DFT results

| compound | space group | case | experiment | method | remark | result |
|---|---|---|---|---|---|---|
| sapphire (Al2O3) | - | (0001) facet, d_slab = 4.4 Å | - | r²SCAN | - | ionization potential (IP) 5.84 eV |
| In2AlP2As | P3m1 | (11-20) surface, 6.2 Å film | - | PBE0@PBE | - | ionization potential (IP) 6.06 eV |
| FePtNi2 | No. 47 | (110) facet, d_slab = 6.3 Å | - | LDA | - | density of states within about 0.2 eV of the Fermi energy 1.061 states/eV per atom; degree of spin polarisation around EF -71.52 %; largest on-site spin moment 3.035 μB |
| Li4Al3GaO8 | P1 | - | - | HSE06@PBE | - | calculated band-gap energy 6.36 eV |
| cubic Laves phase NbCo2 | - | Zr(Nb) defect, site fraction 1/8 | - | GGA-PBE | - | a-axis lattice constant 6.755 Å; average of the 16 shortest interatomic distances from the doping site 2.865 Å; per-atom volume change ΔV/V0 1.099 % |
| Pt3In7 | No. 229 | Pt(i)⁰ defect, indium-rich, 40 atoms/cell | - | PET-MAD-S 1.6 (machine-learned potential) | - | energy of formation 2.10 eV |
| PtGeO3 | No. 9 | (010) facet, d_slab = 17.6 Å | - | RPBE | - | ionization potential (IP) 5.63 eV |
| Pd5Pt3Se8 | No. 1 | - | - | LDA | doubtful: it includes the strain energy of another functional's geometry | ΔEf -0.30 eV/atom |
| Nb4CN3 | Cmmm | B substituting for N (site 2 of 2), 8.33% B | - | GGA-PBE | - | density of states within about 0.4 eV of the Fermi energy 0.390 states/eV per atom |
| MoP | P-6m2 | (11-20) surface, 9.6 Å film | - | optB88-vdW | - | E_vac − EF 4.75 eV |
| InGaAl2P4 | No. 160 | - | - | GGA-PBE | - | cell volume per atom 22.2 Å³/atom |
| Hf3Zr2Sn | Pmm2 | - | - | GGA-PBE | - | density of states within about 0.4 eV of the Fermi energy 0.901 states/eV per atom |
| GeSi2C2Sn | P3m1 | N substituting for C (next to 4 Si), 1 in 8 | - | LDA | doubtful: it includes the strain energy of another functional's geometry | substitution energy E_sub -1.89 eV |
| RuCoNiGe6 | Imm2 | (110) surface, 9.8 Å film | - | r2SCAN+rVV10 | doubtful: it includes the strain energy of another functional's geometry | surface formation energy 1.17 J m-2 |
| HfZr2SnO8 | No. 111 | - | - | vdW-DF | - | electron effective mass 0.93 m_0 |
| CeTe | - | (110)-oriented slab, approximately 8 Å thick, with Bi on the outermost Ce sites | - | GGA-PBEsol | - | total magnetic moment per atom 0.09 μB/atom |
| In2PSb | No. 156 | - | - | PW91 | - | calculated maximum gap around the Fermi energy 0.281 eV; calculated E_LUMO − E_HOMO 0.000 eV |
| RbCu4S3 | P4/mmm | neutral Cu interstitial, 32-atom cell, from the pure elements | - | PET-OMAD-S (machine-learned potential) | - | energy of formation 0.71 eV |
| TiAu4 | C2/m | Nb substituting for Ti, 1 in 6 | - | GGA-PBEsol | doubtful | density of states within about 0.4 eV of the Fermi energy 0.570 states/eV per atom |
| RuNiGe2 | No. 31 | (100) facet, d_slab = 7.9 Å | - | GGA-PBE | - | surface formation energy 1.55 J m-2 |
| AlB2-type ScB2 | - | (11-20) facet, d_slab = 6.3 Å | - | GGA-PBEsol | - | mean NN distance 1.942 Å; extent of the slab's atomic coordinates along the surface normal 4.906 Å; minimum atomic pair distance r_min 1.630 Å |
| La2CuO4 | No. 69 | - | - | GGA-PBE | - | density of states within about 0.4 eV of the Fermi energy 0.173 states/eV per atom |
| Ti2CSi | Pmn21 | (100) surface, 7.5 Å film | - | GGA-PBE | - | surface formation energy 1.96 J m-2 |
| HfGeSi4N8 | No. 82 | Li(i)⁰ defect, supercell of 28 atoms | - | GGA-PBEsol | - | largest displacement magnitude among host-lattice atoms 0.388 Å |
| La4O2Se3S | No. 26 | - | - | GGA-PBEsol | - | hole effective mass (harmonic mean over directions) 0.902 m_0; La2OS2–La2OSe2 mixing energy (Pnma endmembers as reference) 7.645 meV atom⁻¹ |
| Mg3ZnF8 | No. 71 | - | - | GGA-PBEsol | - | ΔEf -3.25 eV/atom |
| Fe5Co4Ni | No. 65 | Mn(Fe) defect (next to 4 Co and 4 Ni), x_Mn = 20% | - | WC | - | density of states within about 0.4 eV of the Fermi energy 0.833 states/eV per atom; degree of spin polarisation around EF -48.93 %; net spin magnetic moment per cell 21.7 μB; largest on-site spin moment 3.084 μB |
| Si2SnGe | No. 11 | - | - | PET-MAD-S 1.6 (machine-learned potential) | - | ΔEf 0.10 eV/atom |
| tetragonal InTe | No. 140 | (101) facet, d_slab = 11.1 Å | - | LDA | doubtful: it includes the strain energy of another functional's geometry | surface formation energy 0.47 J m-2 |
| α-Cr | - | (001) facet, d_slab = 9.8 Å | - | GGA-PBEsol | doubtful | density of states within about 0.2 eV of the Fermi energy 0.620 states/eV per atom; degree of spin polarisation around EF 23.65 %; largest on-site spin moment 2.213 μB |
| VPtNi | C2/c | (001) surface, 8.5 Å film | - | GGA-PBEsol | - | mean NN distance 2.500 Å; extent of the slab's atomic coordinates along the surface normal 6.437 Å; minimum atomic pair distance r_min 2.473 Å |
| γ-GaSe | R3m | sheet, 3 layers | GaSe (phase not stated): electron affinity 3.35 eV | LDA | doubtful | electron affinity 4.46 eV |